According to r2SCAN+D3(BJ), α-sodium thioantimonate has an electron effective mass of 0.91 m_e. At the optB86b-vdW level, a sheet of WSSe [R3m] (2 layers) shows an electron effective mass of 0.64 m_e.